Calculated properties

Cd$_3$Zn$_5$Te$_8$ (R3m), point defect V$_{\mathrm{Te}}^{0}$ (site 1 of 8), relative to the pure elements, supercell of 48 atoms | PET-OMat-S+D3(BJ) (machine-learned potential) | formation enthalpy 3.03 eV